Relaxed structures from a DFT study of the reaction N-Ti(NMe2)3* + NH3 + NH3 → N-Ti(NH2)(NMe2)2* + HNMe2 + NH3 (co-reactant's ligand exchange; following N-H* + Ti(NMe2)4 → N-Ti(NMe2)3* + HNMe2; the grafted Ti is bonded to one NH of the surface) on β-Si3N4(0001) with 6.0 NH2 and 6.0 NH per nm²

They can include metastable forms, forms that only their symmetry keeps from distorting, and reference structures, such as a clean host or a free molecule. Many lattices were held, and may come from another functional. Learned potentials proposed many of the starting structures, and made any amorphous part.

A slab (6 C, 68 H, 74 N, 45 Si and 1 Ti atoms), relaxed in r2SCAN+rVV10 with the first 60 atoms held:
194
Lattice="13.1581 0 0 -6.5791 11.3953 0 0 0 27.5" pbc="T T F"
H 10.907 0.976 6
H 6.859 1.361 6
H 1.971 1.461 6
H 4.328 4.775 6
H 0.28 5.159 6
H 8.55 5.26 6
H -2.251 8.573 6
H 6.859 8.958 6
H 1.971 9.058 6
H 4.546 1.866 6.36
H -0.657 2.727 6.36
H 9.268 3.005 6.359
H -2.033 5.664 6.36
H 5.922 6.525 6.36
H 2.69 6.803 6.359
H 4.546 9.463 6.36
H -0.657 10.323 6.36
H -3.89 10.602 6.359
N 8.772 0 7.197
Si 10.487 0.212 7.197
Si 7.731 1.378 7.197
Si 1.52 2.207 7.197
N -0.203 2.392 7.197
N 4.609 2.426 7.197
N 8.752 2.779 7.197
N 2.193 3.798 7.197
Si 3.908 4.011 7.197
Si 1.152 5.177 7.197
Si 8.099 6.006 7.197
N -1.97 6.225 7.197
N 6.376 6.19 7.197
N 2.173 6.577 7.197
N -4.386 7.597 7.197
Si -2.672 7.809 7.197
Si 7.731 8.975 7.197
Si 1.52 9.804 7.197
N -0.203 9.989 7.197
N 4.609 10.023 7.197
N -4.406 10.375 7.197
N 4.386 0 8.649
N 10.985 1.02 8.649
N 1.97 1.372 8.649
N 6.782 1.406 8.649
Si 5.059 1.591 8.649
Si -1.152 2.42 8.649
Si 9.251 3.586 8.649
N -2.193 3.798 8.649
N 4.406 4.818 8.649
N 0.203 5.205 8.649
N 8.549 5.171 8.649
Si -1.52 5.39 8.649
Si 5.427 6.218 8.649
Si 2.672 7.384 8.649
N 4.386 7.597 8.649
N -2.173 8.617 8.649
N 1.97 8.969 8.649
N 6.782 9.003 8.649
Si 5.059 9.188 8.649
Si -1.152 10.017 8.649
Si -3.908 11.183 8.649
Si 10.492 0.2 10.101
Si 7.74 1.389 10.101
Si 1.505 2.208 10.102
N -0.219 2.39 10.094
N 4.618 2.414 10.094
N 8.76 2.792 10.093
N 2.193 3.798 10.131
Si 3.913 3.997 10.099
Si 1.159 5.189 10.1
Si 8.085 6.005 10.103
N -1.964 6.211 10.093
N 6.359 6.191 10.096
N 2.181 6.592 10.095
N -4.387 7.597 10.134
Si -2.665 7.797 10.101
Si 7.738 8.987 10.099
Si 1.507 9.802 10.111
N -0.218 9.986 10.093
N 4.615 10.007 10.096
N -4.4 10.389 10.093
N 2.194 11.394 10.129
N 0.213 5.214 11.549
Si -3.905 11.202 11.549
N 4.389 0.002 11.638
N 10.994 0.997 11.554
N 1.952 1.375 11.555
N 6.799 1.423 11.554
Si 5.082 1.586 11.553
Si -1.163 2.405 11.556
Si 9.247 3.598 11.556
N -2.192 3.795 11.643
N 4.41 4.8 11.555
N 8.528 5.171 11.557
Si -1.506 5.381 11.552
Si 5.413 6.206 11.555
Si 2.658 7.405 11.558
N -2.169 8.599 11.555
N 1.944 8.974 11.574
N 6.791 9.018 11.555
Si 5.069 9.182 11.557
Si -1.162 10.005 11.553
N 4.382 7.594 11.659
N -0.157 2.42 12.936
N 4.562 2.447 12.934
N 8.762 2.721 12.937
N -2.023 6.246 12.931
N 6.421 6.217 12.938
N 2.172 6.506 12.929
N -0.167 10.031 12.936
N 4.553 10.043 12.94
N -4.387 10.32 12.93
Si 10.472 0.228 13.019
Si 7.729 1.361 13.018
Si 1.535 2.202 13.02
Si 3.892 4.015 13.006
Si 1.136 5.148 13.012
Si 8.118 6.003 13.021
Si -2.682 7.818 13.016
Si 7.737 8.966 13.001
Si 1.526 9.805 13.062
N 2.192 3.792 13.18
N 8.767 7.596 13.182
N 2.193 11.391 13.174
H 4.148 1.813 13.619
H 9.52 2.664 13.621
H -0.496 3.097 13.623
H -2.427 5.612 13.621
H 2.911 6.474 13.627
H 6.074 6.874 13.635
H 4.148 9.419 13.635
H -3.624 10.263 13.606
H -0.513 10.72 13.605
H 1.581 7.971 14.349
N 10.915 1.121 14.423
N 6.731 1.304 14.421
N 2.1 1.374 14.427
N 4.364 4.894 14.436
N 0.134 5.079 14.414
N 8.675 5.175 14.427
N -2.239 8.713 14.423
N 6.745 8.985 14.434
H 11.896 1.34 14.535
H 5.369 5.005 14.534
H -0.514 5.844 14.55
H -1.254 8.909 14.545
N 1.909 8.935 14.499
H 6.182 9.829 14.507
H 1.805 0.416 14.553
H 6.071 2.056 14.568
H 8.398 4.212 14.561
H 10.54 0.685 15.259
H 7.217 1.053 15.271
H 2.012 1.904 15.285
H 3.978 4.464 15.271
H 0.658 4.907 15.263
H 8.643 5.705 15.287
H 5.027 8.195 15.289
H -2.647 8.369 15.283
H 7.319 8.891 15.266
H 4.124 6.837 15.372
H -0.252 10.319 15.689
N 4.328 7.713 15.863
Ti 2.441 8.857 16.353
H 4.799 7.461 16.737
H 5.674 11.033 16.656
H 2.252 4.98 16.78
C -0.256 10.28 16.776
H 5.613 9.293 16.979
N 3.723 10.274 17.001
H 0.149 5.87 17.061
N 1.908 7.054 17.089
H -1.143 9.703 17.102
H -0.411 11.309 17.149
H 10.446 0.991 17.198
H 3.698 5.902 17.22
H -0.133 7.615 17.154
C 5.154 10.245 17.232
H 8.796 0.338 17.294
N 0.966 9.713 17.277
C 2.625 5.832 17.384
C 0.527 6.815 17.487
C 9.835 0.145 17.556
H 5.392 10.447 18.294
H 2.481 5.528 18.438
H 0.428 6.711 18.582
H 9.924 0.163 18.657
C 0.973 9.729 18.722
N 4.965 7.436 18.91
H 3.977 7.68 18.893
H 0.124 9.159 19.135
H 1.896 9.289 19.115
H 0.895 10.755 19.118
H 5.45 8.216 19.34
H 5.059 6.644 19.539

A slab (6 C, 68 H, 74 N, 45 Si and 1 Ti atoms), relaxed in r2SCAN+rVV10 with the first 60 atoms held:
194
Lattice="13.1581 0 0 -6.5791 11.3953 0 0 0 27.5" pbc="T T F"
H 10.907 0.976 6
H 6.859 1.361 6
H 1.971 1.461 6
H 4.328 4.775 6
H 0.28 5.159 6
H 8.55 5.26 6
H -2.251 8.573 6
H 6.859 8.958 6
H 1.971 9.058 6
H 4.546 1.866 6.36
H -0.657 2.727 6.36
H 9.268 3.005 6.359
H -2.033 5.664 6.36
H 5.922 6.525 6.36
H 2.69 6.803 6.359
H 4.546 9.463 6.36
H -0.657 10.323 6.36
H -3.89 10.602 6.359
N 8.772 0 7.197
Si 10.487 0.212 7.197
Si 7.731 1.378 7.197
Si 1.52 2.207 7.197
N -0.203 2.392 7.197
N 4.609 2.426 7.197
N 8.752 2.779 7.197
N 2.193 3.798 7.197
Si 3.908 4.011 7.197
Si 1.152 5.177 7.197
Si 8.099 6.006 7.197
N -1.97 6.225 7.197
N 6.376 6.19 7.197
N 2.173 6.577 7.197
N -4.386 7.597 7.197
Si -2.672 7.809 7.197
Si 7.731 8.975 7.197
Si 1.52 9.804 7.197
N -0.203 9.989 7.197
N 4.609 10.023 7.197
N -4.406 10.375 7.197
N 4.386 0 8.649
N 10.985 1.02 8.649
N 1.97 1.372 8.649
N 6.782 1.406 8.649
Si 5.059 1.591 8.649
Si -1.152 2.42 8.649
Si 9.251 3.586 8.649
N -2.193 3.798 8.649
N 4.406 4.818 8.649
N 0.203 5.205 8.649
N 8.549 5.171 8.649
Si -1.52 5.39 8.649
Si 5.427 6.218 8.649
Si 2.672 7.384 8.649
N 4.386 7.597 8.649
N -2.173 8.617 8.649
N 1.97 8.969 8.649
N 6.782 9.003 8.649
Si 5.059 9.188 8.649
Si -1.152 10.017 8.649
Si -3.908 11.183 8.649
Si 10.488 0.197 10.096
Si 7.741 1.385 10.099
Si 1.507 2.209 10.099
N -0.215 2.391 10.088
N 4.616 2.414 10.093
N 8.761 2.79 10.09
N 2.193 3.801 10.133
Si 3.913 3.997 10.099
Si 1.16 5.194 10.097
Si 8.084 6.006 10.102
N -1.966 6.212 10.092
N 6.357 6.193 10.098
N 2.179 6.597 10.102
N 8.77 7.598 10.135
Si -2.665 7.799 10.101
Si 7.735 8.987 10.099
Si 1.508 9.795 10.129
N -0.217 9.981 10.097
N 4.611 10.004 10.095
N -4.399 10.386 10.091
N 2.192 11.389 10.129
N 10.991 1.001 11.538
N 1.963 1.371 11.547
N 6.798 1.426 11.548
Si 5.083 1.582 11.549
Si -1.162 2.401 11.545
N 0.21 5.218 11.543
Si -1.51 5.382 11.55
Si -3.897 11.197 11.544
Si 9.25 3.597 11.552
N -2.19 3.795 11.639
N 4.409 4.8 11.556
N 8.526 5.17 11.555
Si 5.407 6.211 11.554
Si 2.643 7.407 11.576
N -2.166 8.597 11.557
N 1.934 8.975 11.61
N 6.783 9.018 11.553
Si 5.058 9.185 11.562
Si -1.15 10 11.563
N -2.183 11.391 11.637
N 4.371 7.594 11.67
N -0.149 2.405 12.918
N 4.56 2.44 12.93
N 8.767 2.726 12.933
N -2.038 6.242 12.932
N 6.414 6.225 12.939
N 4.549 10.053 12.943
N -4.386 10.319 12.923
Si 10.464 0.242 13.004
Si 7.731 1.368 13.01
Si 1.539 2.19 13.011
Si 3.895 4.006 13.003
Si 1.128 5.127 13.004
Si 8.111 6.004 13.015
N 2.156 6.499 12.953
Si -2.691 7.821 13.013
Si 7.734 8.969 12.994
N -0.167 10.029 12.958
Si 1.532 9.8 13.134
N 8.767 0.006 13.168
N 2.195 3.783 13.185
N 8.759 7.595 13.178
H 4.156 1.803 13.617
H 9.534 2.644 13.605
H -0.482 3.098 13.592
H -2.495 5.608 13.591
H 2.93 6.425 13.611
H 6.082 6.907 13.619
H 4.094 9.441 13.623
H -3.622 10.254 13.599
H -0.521 10.736 13.605
N 10.908 1.165 14.385
N 6.729 1.336 14.409
N 2.099 1.362 14.422
N 4.379 4.884 14.432
N 0.067 4.979 14.351
N 8.667 5.171 14.421
N -2.262 8.725 14.417
N 6.742 9.001 14.426
H 1.804 0.402 14.542
H 11.894 1.374 14.472
H 6.085 2.102 14.547
H 8.408 4.198 14.52
H 5.38 5.057 14.464
H -0.659 5.67 14.464
H 1.772 8.031 14.485
H -1.285 8.966 14.524
H 6.167 9.84 14.465
N 1.959 9.029 14.615
H 10.558 0.681 15.212
H 0.475 4.701 15.23
H 5.009 8.219 15.206
H 7.227 1.101 15.257
H 2.001 1.889 15.281
H 4.093 4.386 15.269
H 8.556 5.681 15.288
H 4.03 6.93 15.325
H -2.654 8.379 15.283
H 7.319 8.944 15.26
H -0.148 10.288 15.584
H -0.084 7.292 15.678
N 4.28 7.802 15.798
H 2.221 5.698 15.871
H 12.237 0.148 16.583
Ti 2.549 9.232 16.59
H 4.744 7.539 16.664
H 5.492 9.781 16.69
C -0.252 10.448 16.653
H 6.102 0.119 16.826
C 0.019 7.141 16.753
N 3.671 10.838 16.82
C 2.105 5.896 16.939
H -0.448 6.184 17.025
H -1.145 9.901 17.009
H 10.351 1.537 17.13
N 1.435 7.18 17.133
C 5.094 10.724 17.063
H 8.721 0.832 17.222
H -0.502 7.949 17.262
N 0.944 10.042 17.349
H 1.544 5.063 17.39
H 3.1 5.926 17.387
C 9.771 0.658 17.458
H 1.492 7.431 18.117
H 5.327 10.777 18.143
N 3.336 8.604 18.351
H 9.87 0.603 18.557
H 3.453 7.671 18.735
C 0.754 10.279 18.766
H 3.969 9.208 18.866
H 0.519 11.34 18.962
H -0.106 9.7 19.153
H 1.641 9.997 19.33

A slab (6 C, 68 H, 74 N, 45 Si and 1 Ti atoms), relaxed in r2SCAN+rVV10 with the first 60 atoms held:
194
Lattice="13.1581 0 0 -6.5791 11.3953 0 0 0 27.5" pbc="T T F"
H 10.907 0.976 6
H 6.859 1.361 6
H 1.971 1.461 6
H 4.328 4.775 6
H 0.28 5.159 6
H 8.55 5.26 6
H -2.251 8.573 6
H 6.859 8.958 6
H 1.971 9.058 6
H 4.546 1.866 6.36
H -0.657 2.727 6.36
H 9.268 3.005 6.359
H -2.033 5.664 6.36
H 5.922 6.525 6.36
H 2.69 6.803 6.359
H 4.546 9.463 6.36
H -0.657 10.323 6.36
H -3.89 10.602 6.359
N 8.772 0 7.197
Si 10.487 0.212 7.197
Si 7.731 1.378 7.197
Si 1.52 2.207 7.197
N -0.203 2.392 7.197
N 4.609 2.426 7.197
N 8.752 2.779 7.197
N 2.193 3.798 7.197
Si 3.908 4.011 7.197
Si 1.152 5.177 7.197
Si 8.099 6.006 7.197
N -1.97 6.225 7.197
N 6.376 6.19 7.197
N 2.173 6.577 7.197
N -4.386 7.597 7.197
Si -2.672 7.809 7.197
Si 7.731 8.975 7.197
Si 1.52 9.804 7.197
N -0.203 9.989 7.197
N 4.609 10.023 7.197
N -4.406 10.375 7.197
N 4.386 0 8.649
N 10.985 1.02 8.649
N 1.97 1.372 8.649
N 6.782 1.406 8.649
Si 5.059 1.591 8.649
Si -1.152 2.42 8.649
Si 9.251 3.586 8.649
N -2.193 3.798 8.649
N 4.406 4.818 8.649
N 0.203 5.205 8.649
N 8.549 5.171 8.649
Si -1.52 5.39 8.649
Si 5.427 6.218 8.649
Si 2.672 7.384 8.649
N 4.386 7.597 8.649
N -2.173 8.617 8.649
N 1.97 8.969 8.649
N 6.782 9.003 8.649
Si 5.059 9.188 8.649
Si -1.152 10.017 8.649
Si -3.908 11.183 8.649
Si 10.491 0.199 10.099
Si 7.74 1.389 10.101
Si 1.506 2.209 10.1
N -0.217 2.392 10.091
N 4.617 2.414 10.093
N 8.761 2.792 10.094
N 2.193 3.801 10.133
Si 3.914 3.998 10.101
Si 1.16 5.193 10.1
Si 8.085 6.006 10.102
N -1.963 6.211 10.093
N 6.359 6.191 10.096
N 2.182 6.594 10.1
N -4.387 7.597 10.133
Si -2.665 7.797 10.101
Si 7.737 8.987 10.101
Si 1.506 9.8 10.113
N -0.219 9.986 10.093
N 4.614 10.007 10.095
N -4.401 10.388 10.092
N 2.192 11.392 10.13
N 10.992 0.999 11.548
Si 5.079 1.582 11.55
Si -3.908 11.2 11.548
N 4.387 -0.001 11.634
N 1.954 1.375 11.552
N 6.797 1.427 11.553
Si -1.163 2.404 11.551
Si 9.248 3.6 11.556
N -2.19 3.797 11.643
N 4.413 4.799 11.559
N 0.217 5.225 11.552
N 8.526 5.173 11.558
Si -1.505 5.384 11.553
Si 5.413 6.208 11.556
Si 2.658 7.405 11.567
N -2.167 8.598 11.555
N 1.938 8.973 11.581
N 6.791 9.017 11.555
Si 5.069 9.182 11.557
Si -1.163 10.005 11.553
N 4.38 7.595 11.654
N -0.153 2.419 12.927
N 4.556 2.436 12.931
N 8.762 2.727 12.939
N -2.033 6.246 12.932
N 6.418 6.23 12.94
N -0.17 10.038 12.938
N 4.552 10.046 12.937
N -4.395 10.323 12.93
Si 10.472 0.23 13.012
Si 7.726 1.369 13.018
Si 1.538 2.201 13.016
Si 3.903 4.009 13.012
Si 1.142 5.144 13.014
Si 8.114 6.009 13.019
N 2.181 6.51 12.956
Si -2.686 7.824 13.015
Si 7.729 8.967 13.009
Si 1.522 9.819 13.061
N 8.77 0.007 13.169
N 2.198 3.792 13.19
N 8.767 7.599 13.18
H 4.142 1.8 13.614
H 9.524 2.658 13.618
H -0.489 3.109 13.602
H -2.485 5.612 13.594
H 2.959 6.434 13.614
H 6.079 6.911 13.622
H -3.635 10.271 13.61
H -0.519 10.724 13.608
H 4.192 9.418 13.654
H 1.779 7.977 14.332
N 10.924 1.133 14.407
N 6.725 1.308 14.42
N 2.096 1.368 14.425
N 4.388 4.884 14.431
N 0.094 5.042 14.375
N 8.679 5.178 14.423
N -2.238 8.72 14.421
N 6.737 8.944 14.432
H 11.91 1.348 14.485
H 8.401 4.214 14.547
H 5.379 5.098 14.47
H -0.626 5.743 14.477
H -1.256 8.93 14.544
N 1.917 8.984 14.516
H 6.133 9.751 14.545
H 1.788 0.413 14.55
H 6.066 2.061 14.561
H 10.592 0.651 15.238
H 7.219 1.075 15.272
H 2.014 1.898 15.283
H 4.1 4.415 15.282
H 0.498 4.768 15.257
H 8.623 5.703 15.286
H -2.659 8.4 15.283
H 7.277 8.789 15.276
H 4.924 8.188 15.692
H 4.014 6.87 15.816
H -0.181 10.296 15.803
H 2.266 5.478 16.042
H -0.06 7.052 16.166
N 4.142 7.797 16.218
Ti 2.547 9.003 16.327
H 5.708 11.215 16.611
C -0.168 10.294 16.893
N 3.724 10.498 16.882
H 5.573 9.474 16.967
H 8.755 0.522 17.135
H 10.392 1.21 17.133
C 2.306 5.721 17.106
C 0.228 6.955 17.215
H -1.054 9.73 17.247
C 5.146 10.452 17.18
H -0.321 11.336 17.232
N 1.695 7.036 17.338
C 9.785 0.344 17.444
H 3.349 5.744 17.416
N 1.069 9.756 17.393
H -0.15 5.997 17.595
H 1.783 4.937 17.672
H -0.237 7.765 17.769
H 5.329 10.667 18.247
H 1.948 7.295 18.297
H 4.311 7.668 18.312
H 9.817 0.331 18.547
C 1.098 9.793 18.833
H 2.053 9.423 19.221
H 0.953 10.818 19.214
N 3.991 7.615 19.29
H 0.293 9.183 19.288
H 4.475 6.836 19.724
H 4.33 8.451 19.754

A slab (6 C, 68 H, 74 N, 45 Si and 1 Ti atoms), relaxed in r2SCAN+rVV10 with the first 60 atoms held:
194
Lattice="13.1581 0 0 -6.5791 11.3953 0 0 0 27.5" pbc="T T F"
H 10.907 0.976 6
H 6.859 1.361 6
H 1.971 1.461 6
H 4.328 4.775 6
H 0.28 5.159 6
H 8.55 5.26 6
H -2.251 8.573 6
H 6.859 8.958 6
H 1.971 9.058 6
H 4.546 1.866 6.36
H -0.657 2.727 6.36
H 9.269 3.005 6.359
H -2.033 5.664 6.36
H 5.922 6.525 6.36
H 2.689 6.803 6.359
H 4.546 9.463 6.36
H -0.657 10.323 6.36
H -3.89 10.602 6.359
N 8.772 0 7.197
Si 10.487 0.212 7.197
Si 7.731 1.379 7.197
Si 1.52 2.207 7.197
N -0.203 2.392 7.197
N 4.609 2.426 7.197
N 8.752 2.779 7.197
N 2.193 3.798 7.197
Si 3.908 4.011 7.197
Si 1.152 5.177 7.197
Si 8.099 6.006 7.197
N -1.97 6.225 7.197
N 6.376 6.191 7.197
N 2.173 6.577 7.197
N -4.386 7.597 7.197
Si -2.672 7.809 7.197
Si 7.731 8.975 7.197
Si 1.52 9.804 7.197
N -0.203 9.989 7.197
N 4.609 10.023 7.197
N -4.406 10.375 7.197
N 4.386 0 8.649
N 10.985 1.02 8.649
N 1.97 1.372 8.649
N 6.783 1.406 8.649
Si 5.059 1.591 8.649
Si -1.152 2.42 8.649
Si 9.251 3.586 8.649
N -2.193 3.799 8.649
N 4.406 4.818 8.649
N 0.203 5.205 8.649
N 8.549 5.171 8.649
Si -1.52 5.389 8.649
Si 5.427 6.218 8.649
Si 2.672 7.384 8.649
N 4.386 7.597 8.649
N -2.173 8.617 8.649
N 1.97 8.969 8.649
N 6.782 9.003 8.649
Si 5.059 9.188 8.649
Si -1.152 10.017 8.649
Si -3.908 11.183 8.649
Si 10.489 0.196 10.095
Si 7.74 1.387 10.099
Si 1.509 2.212 10.097
N -0.216 2.393 10.091
N 4.613 2.412 10.092
N 8.761 2.791 10.092
N 2.193 3.802 10.13
Si 3.913 3.999 10.1
Si 1.159 5.194 10.103
Si 8.085 6.008 10.1
N -1.959 6.21 10.095
N 6.359 6.192 10.095
N 2.179 6.596 10.098
N -4.383 7.598 10.133
Si -2.66 7.797 10.103
Si 7.736 8.984 10.1
Si 1.506 9.8 10.115
N -0.22 9.988 10.095
N 4.616 10.006 10.097
N -4.4 10.387 10.092
N 2.191 11.391 10.124
N 10.987 1.001 11.541
N 1.956 1.379 11.55
N 6.794 1.425 11.549
Si -1.166 2.401 11.543
Si -3.913 11.2 11.545
N 4.383 -0.001 11.645
Si 5.076 1.586 11.55
Si 9.247 3.602 11.552
N -2.19 3.794 11.646
N 4.412 4.797 11.555
N 0.219 5.217 11.561
N 8.533 5.175 11.552
Si -1.501 5.381 11.554
Si 5.412 6.206 11.557
Si 2.659 7.406 11.564
N -2.155 8.592 11.561
N 1.939 8.975 11.582
N 6.791 9.013 11.554
Si 5.069 9.184 11.563
Si -1.159 10.007 11.557
N 4.382 7.596 11.655
N -0.154 2.395 12.922
N 4.568 2.447 12.935
N 8.751 2.738 12.935
N -2.026 6.235 12.94
N 6.42 6.21 12.938
N 2.176 6.511 12.941
N -0.165 10.057 12.949
N 4.559 10.055 12.947
N -4.42 10.325 12.924
Si 10.467 0.235 13.004
Si 7.729 1.374 13.009
Si 1.541 2.201 13.013
Si 3.904 4.018 13.017
Si 1.153 5.147 13.025
Si 8.113 6.001 13.016
Si -2.684 7.812 13.021
Si 7.723 8.95 13.011
Si 1.538 9.812 13.075
N 8.768 0.012 13.15
N 2.199 3.784 13.183
N 8.771 7.591 13.175
H 4.175 1.812 13.628
H 9.511 2.676 13.615
H -0.569 2.971 13.647
H -2.519 5.608 13.583
H 2.935 6.467 13.624
H 6.079 6.884 13.624
H 4.141 9.434 13.642
H -3.699 10.369 13.637
H -0.452 10.831 13.555
H -1.374 9.235 14.34
N 10.878 1.159 14.406
N 6.739 1.296 14.423
N 2.073 1.366 14.434
N 4.346 4.914 14.421
N 8.693 5.178 14.42
H -0.689 5.614 14.438
H 1.718 8.009 14.359
N 6.731 8.881 14.417
N 0.224 5.177 14.479
N -2.172 8.619 14.452
N 1.982 8.988 14.514
H 1.681 0.451 14.612
H 11.865 1.257 14.603
H 6.094 2.054 14.596
H 8.392 4.226 14.575
H 5.326 5.114 14.568
H 6.052 9.616 14.557
H 0.234 4.37 15.085
H -2.855 8.97 15.106
H 10.395 0.758 15.206
H 7.241 1.027 15.261
H 2.09 1.931 15.273
H 3.886 4.63 15.274
H 8.684 5.724 15.271
H 7.194 8.627 15.28
H -0.625 7.997 15.817
H -0.757 10.541 15.795
H 0.433 6.785 15.851
H 2.458 6.372 16.14
H 5.284 10.89 16.174
N 0.2 7.663 16.323
H 4.771 9.194 16.313
Ti 1.893 9.24 16.479
C 4.686 10.182 16.773
C -0.751 10.601 16.885
N 3.298 10.587 16.86
H 3.989 6.257 17.008
H 5.539 0.238 17.148
C 2.924 6.521 17.116
H 10.436 1.22 17.164
H -0.103 7.425 17.27
H -1.541 9.934 17.277
N 0.545 10.265 17.416
C 9.774 0.441 17.581
H 8.749 0.817 17.554
N 2.777 7.883 17.582
H 2.481 5.788 17.818
H 5.166 10.137 17.766
H 10.072 0.334 18.642
H 4.639 7.856 18.595
C 3.575 8.091 18.768
C 0.587 10.457 18.845
H 1.088 7.441 18.977
H 6.987 0.115 19.124
H 3.511 9.127 19.106
H 1.559 10.168 19.252
N 0.239 7.034 19.373
H -0.188 9.857 19.353
H 3.245 7.441 19.599
H 0.469 6.092 19.671
H 0.02 7.56 20.213

A slab (6 C, 68 H, 74 N, 45 Si and 1 Ti atoms), relaxed in r2SCAN+rVV10 with the first 60 atoms held:
194
Lattice="13.1581 0 0 -6.5791 11.3953 0 0 0 27.5" pbc="T T F"
H 10.907 0.976 6
H 6.859 1.361 6
H 1.971 1.461 6
H 4.328 4.775 6
H 0.28 5.159 6
H 8.55 5.26 6
H -2.251 8.573 6
H 6.859 8.958 6
H 1.971 9.058 6
H 4.546 1.866 6.36
H -0.657 2.727 6.36
H 9.269 3.005 6.359
H -2.033 5.664 6.36
H 5.922 6.525 6.36
H 2.689 6.803 6.359
H 4.546 9.463 6.36
H -0.657 10.323 6.36
H -3.89 10.602 6.359
N 8.772 0 7.197
Si 10.487 0.212 7.197
Si 7.731 1.379 7.197
Si 1.52 2.207 7.197
N -0.203 2.392 7.197
N 4.609 2.426 7.197
N 8.752 2.779 7.197
N 2.193 3.798 7.197
Si 3.908 4.011 7.197
Si 1.152 5.177 7.197
Si 8.099 6.006 7.197
N -1.97 6.225 7.197
N 6.376 6.191 7.197
N 2.173 6.577 7.197
N -4.386 7.597 7.197
Si -2.672 7.809 7.197
Si 7.731 8.975 7.197
Si 1.52 9.804 7.197
N -0.203 9.989 7.197
N 4.609 10.023 7.197
N -4.406 10.375 7.197
N 4.386 0 8.649
N 10.985 1.02 8.649
N 1.97 1.372 8.649
N 6.783 1.406 8.649
Si 5.059 1.591 8.649
Si -1.152 2.42 8.649
Si 9.251 3.586 8.649
N -2.193 3.799 8.649
N 4.406 4.818 8.649
N 0.203 5.205 8.649
N 8.549 5.171 8.649
Si -1.52 5.389 8.649
Si 5.427 6.218 8.649
Si 2.672 7.384 8.649
N 4.386 7.597 8.649
N -2.173 8.617 8.649
N 1.97 8.969 8.649
N 6.782 9.003 8.649
Si 5.059 9.188 8.649
Si -1.152 10.017 8.649
Si -3.908 11.183 8.649
Si 10.492 0.199 10.101
Si 7.74 1.389 10.101
Si 1.505 2.208 10.101
N -0.219 2.39 10.093
N 4.618 2.414 10.093
N 8.761 2.791 10.093
N 2.193 3.798 10.13
Si 3.913 3.997 10.099
Si 1.159 5.189 10.099
Si 8.085 6.005 10.103
N -1.964 6.211 10.093
N 6.359 6.191 10.096
N 2.181 6.592 10.095
N -4.387 7.597 10.133
Si -2.665 7.797 10.101
Si 7.738 8.987 10.099
Si 1.507 9.802 10.111
N -0.218 9.986 10.093
N 4.616 10.007 10.095
N -4.399 10.388 10.092
N 2.194 11.393 10.129
N 0.213 5.214 11.549
Si -3.905 11.201 11.548
N 4.39 0.002 11.637
N 10.994 0.997 11.554
N 1.951 1.374 11.554
N 6.799 1.424 11.554
Si 5.082 1.587 11.553
Si -1.163 2.404 11.555
Si 9.248 3.598 11.556
N -2.192 3.795 11.643
N 4.41 4.8 11.555
N 8.527 5.171 11.557
Si -1.506 5.381 11.552
Si 5.413 6.206 11.555
Si 2.658 7.405 11.558
N -2.169 8.598 11.555
N 1.944 8.975 11.574
N 6.791 9.019 11.555
Si 5.069 9.182 11.557
Si -1.162 10.004 11.553
N 4.382 7.594 11.659
N -0.158 2.419 12.937
N 4.563 2.449 12.934
N 8.764 2.72 12.936
N -2.022 6.245 12.931
N 6.42 6.215 12.939
N 2.17 6.507 12.929
N -0.167 10.03 12.937
N 4.553 10.043 12.94
N -4.386 10.32 12.928
Si 10.472 0.228 13.018
Si 7.729 1.361 13.018
Si 1.535 2.202 13.018
Si 3.892 4.015 13.007
Si 1.136 5.148 13.012
Si 8.117 6.002 13.021
Si -2.683 7.817 13.015
Si 7.737 8.966 13.002
Si 1.526 9.805 13.062
N 2.192 3.792 13.177
N 8.766 7.595 13.182
N 2.193 11.391 13.171
H 4.151 1.814 13.62
H 9.523 2.661 13.619
H -0.496 3.096 13.623
H -2.426 5.612 13.623
H 2.91 6.473 13.627
H 6.071 6.869 13.637
H 4.145 9.42 13.634
H -3.624 10.264 13.606
H -0.514 10.72 13.605
N 10.913 1.119 14.424
N 6.73 1.305 14.419
N 2.102 1.373 14.426
N 4.355 4.895 14.438
N 0.137 5.076 14.416
N 8.674 5.172 14.425
H 1.59 7.974 14.355
N -2.242 8.712 14.423
N 6.745 8.986 14.433
H 11.895 1.339 14.533
H 8.399 4.206 14.548
H 5.357 5.01 14.548
H -1.257 8.91 14.545
N 1.915 8.939 14.5
H 6.187 9.831 14.517
H 1.807 0.414 14.55
H 6.072 2.057 14.567
H -0.508 5.842 14.557
H 5.01 8.203 15.249
H 10.544 0.676 15.26
H 7.211 1.046 15.27
H 2.012 1.903 15.284
H 3.96 4.471 15.272
H 0.67 4.908 15.261
H 8.626 5.691 15.291
H -2.651 8.369 15.283
H 7.31 8.867 15.268
H 4.103 6.852 15.385
H -0.266 10.321 15.682
N 4.338 7.728 15.861
Ti 2.446 8.877 16.357
H 4.874 7.468 16.695
H 5.679 11.059 16.721
C -0.27 10.281 16.769
H -0.142 7.551 16.911
H 2.348 5.001 17.007
H 5.604 9.31 16.987
N 3.719 10.297 17.007
H 0.208 5.823 17.071
N 1.915 7.076 17.07
H -1.149 9.691 17.094
H -0.441 11.308 17.143
H 10.45 1.011 17.214
H 8.794 0.366 17.287
N 0.959 9.731 17.268
C 5.146 10.255 17.264
H 3.737 6.03 17.391
C 0.518 6.83 17.395
C 2.662 5.928 17.528
C 9.83 0.167 17.561
H 5.366 10.424 18.335
H 0.331 6.866 18.482
H 2.488 5.733 18.603
H 9.902 0.182 18.663
N 5.611 7.269 18.72
C 0.968 9.747 18.713
H 4.775 7.724 19.078
H 6.399 7.797 19.08
H 0.118 9.18 19.128
H 1.891 9.306 19.104
H 0.891 10.774 19.109
H 5.652 6.353 19.156
